First-principles data

We ran r2SCAN+rVV10//rev-vdW-DF2 on the surface reaction CH3CH2I_ads → C2H5_ads + I_ads on Ir(111) with 2.9 × 10¹⁴ cm⁻² of preadsorbed PF3 (lateral cell area: 1.03 nm²) (remark: the same calculation in rev-vdW-DF2 missed its lab check on clean surfaces' barriers; any barrier to entering the layer is left out) and found that its energy of the transition state relative to the gas-phase reactant is -0.79 eV.
We ran r2SCAN+rVV10//rev-vdW-DF2 on the dissociation of BH2OC(CF3)(CHC(CF3)(O))* into hfac* and BH2* on the Rh(100) surface (hfac: hexafluoroacetylacetonate) (remark: the same calculation in rev-vdW-DF2 missed its lab check) and found that its energy of the transition state relative to the gas-phase reactant is -2.73 eV.
We ran RPBE//rev-vdW-DF2 on the reaction Mo((CH3)3CN)2Cl2* → Mo(CH3C(CH2)(CH3)N)((CH3)3CN)Cl2* + H* on Mo(110) precovered with 3.4 C2H5 per nm² (lateral cell area: 1.75 nm²) and found that its energy of the transition state relative to the gas-phase reactant is 1.33 eV and its energy of the transition state less that on the clean surface, both relative to the gas is 2.79 eV.
We ran optB88-vdW//rev-vdW-DF2 on Si3H8* → SiH3SiH2* + SiH3* on C54-TiSi2(111) (Si-terminated) with 15.4 F/nm² preadsorbed (lateral cell area: 1.36 nm²) (remark: the same calculation in rev-vdW-DF2 missed its lab check on clean surfaces' barriers; the layer has a lower arrangement that the search missed; the surface itself rearranges; counts from the reactant's rearranged layer; the top may be too high, as its layer is in a higher form than the reactant's; may include a further rebuilding of the surface; only an estimate, as no saddle converged) and found that its energy of the transition state relative to the gas-phase reactant is 2.51 eV.
When CH3OH* → CH3O* + H* on Ru(0001) at an hfac precoverage of 1.3 nm⁻² (1.59 nm² cell, hfac: hexafluoroacetylacetonate) is calculated with rev-vdW-DF2 (remark: this method missed its lab check on clean surfaces' barriers; the barrier may be too high, as the path starts above the reactants' lowest state; any barrier to entering the layer is left out), the energy of the transition state relative to the gas-phase reactant is -0.03 eV.
We ran r2SCAN+rVV10//rev-vdW-DF2 on H2* → 2 H* on silicon-terminated TaSi2(10-12) precovered with 9.2 chlorine atoms per square nanometre (lateral cell area: 1.53 nm²) (remark: the same calculation in rev-vdW-DF2 missed its lab check on clean surfaces' barriers; the layer has a lower arrangement that the search missed; the surface itself rearranges; counts from the reactant's rearranged layer; the top may be too high, as its layer is in a higher form than the reactant's; may include a further rebuilding of the surface; the layer is metastable; getting through the layer probably has a higher barrier) and found that its energy of the transition state relative to the gas-phase reactant is 0.27 eV.
When the reaction Cu(P(CH3)3)(acac)* → Cu(acac)* + P(CH3)3* on Al-terminated θ-CuAl2(001) precovered with 1.6 acac per nm² (1.83 nm² cell, acac: acetylacetonate) is calculated with optB88-vdW//rev-vdW-DF2 (remark: the same calculation in rev-vdW-DF2 missed its lab check on clean surfaces' barriers; the saddle has no imaginary mode on a rigid slab; the surface itself rearranges; any barrier to entering the layer is left out), the energy of the transition state relative to the gas-phase reactant is -3.45 eV.
We ran RPBE//rev-vdW-DF2 on the dissociation of adsorbed Al(CH3)2Cl into adsorbed Al(CH3)2 and adsorbed Cl on the Al-terminated (110) surface of Al3Ta precovered with 8.6 Cl per nm² (lateral cell area: 1.4 nm²) (remark: the layer has a lower arrangement that the search missed; the surface itself rearranges; the layer rearranges into a higher form than its reference, and a lower one may exist; may include a further rebuilding of the surface) and found that its energy of the transition state relative to the gas-phase reactant is 3.28 eV.